Simulation summary

## Ni diffusion in bulk hcp Ru
r2SCAN meta-GGA results
remark: this method missed its lab check
energy of the substitutional Ni above the most stable state of Ni there: 0.00 eV
energy of the pair of substitutional Ni and a vacancy on Ru sites above the most stable state of Ni there: 2.73 eV

## Ni diffusion along the Σ3(112)[1-10] symmetric tilt GB in fcc Al
RPBE results
remark: the same calculation in r2SCAN missed its lab check
energy of the substitutional Ni above the most stable state of Ni there: 0.20 eV
energy of the pair of substitutional Ni and a vacancy on Al sites above the most stable state of Ni there: 0.47 eV
energy of the Ni interstitial or interstitialcy above the most stable state of Ni there: 0.00 eV